Calculated properties

compound & case & method & remark & shift of the electron barrier (positive if the effective work function rises) [eV] \\
\hline
interstitial N in a TiN(001)/m-HfO2(010)/TiN(001) stack with an excess of 7.5 O per nm² & in the outermost electrode plane at interface 1, 9.4×10¹³ cm⁻² & LAK & one site in one model; only its sign was checked against measurements & 0.07 \\